Simulation summary

BiTe (F-43m)
functional: PET-MAD-S 1.6 (machine-learned potential)
remark: doubtful: it includes the strain energy of another functional's geometry
energy relative to the P-3m1 structure: 545.5 meV/atom

zinc blende Sn0.5Ge0.5
functional: PBE
remark: doubtful: it includes the strain energy of another functional's geometry
energy relative to the P-3m1 structure: -96.26 meV/atom

NiNa2O2 (Cmc21)
functional: SevenNet-l3i5 (machine-learned potential)
energy relative to the P-3m1 structure: -123.9 meV/atom

rock salt BiSe
functional: r²SCAN+D4
remark: doubtful: it includes the strain energy of another functional's geometry
energy relative to the P-3m1 structure: 205.7 meV/atom

LiSbS2 (P4/mmm)
functional: PW91
remark: doubtful: it includes the strain energy of another functional's geometry
energy relative to the P-3m1 structure: -6.15 meV/atom

zinc blende Si0.5Sn0.5
functional: revTPSS
remark: doubtful: it includes the strain energy of another functional's geometry
energy relative to the P-3m1 structure: -83.47 meV/atom

La2O3 (P6/mmm), initialized in the P321 phase
functional: PW91
remark: doubtful: it includes the strain energy of another functional's geometry
energy relative to the P-3m1 structure: 226.9 meV/atom

NiS (Fm-3m)
functional: MACE-MPA-0 (machine-learned potential)
energy relative to the P-3m1 structure: 66.98 meV/atom

zinc blende Si0.5Ge0.5 (F-43m)
functional: r²SCAN
remark: doubtful: it includes the strain energy of another functional's geometry
energy relative to the P-3m1 structure: -12.87 meV/atom

Hg2MgN2 (I4/mcm)
functional: r²SCAN
remark: doubtful: it includes the strain energy of another functional's geometry
energy relative to the P-3m1 structure: 650.1 meV/atom

TaZr (Pm-3m)
functional: PBE
remark: doubtful: it includes the strain energy of another functional's geometry
energy relative to the P-3m1 structure: -38.29 meV/atom

ordered CdSe0.5Te0.5 (P3m1)
functional: PBE+D3(BJ)
remark: doubtful: it includes the strain energy of another functional's geometry
energy relative to the P-3m1 structure: -64.28 meV/atom

NaCl-type CuI
functional: r²SCAN+D3(BJ)
energy relative to the P-3m1 structure: 206.1 meV/atom

SnSi2 (Fm-3m)
functional: PET-OMAD-S (machine-learned potential)
energy relative to the P-3m1 structure: 541.8 meV/atom

monoclinic Y2O3
functional: PBE
energy relative to the P-3m1 structure: -23.27 meV/atom

TiTa (Cmmm)
functional: PET-OMAD-S (machine-learned potential)
energy relative to the P-3m1 structure: -81.59 meV/atom

SbTe (P63/mmc), wurtzite starting geometry
functional: r²SCAN
remark: doubtful: it includes the strain energy of another functional's geometry
energy relative to the P-3m1 structure: 348.3 meV/atom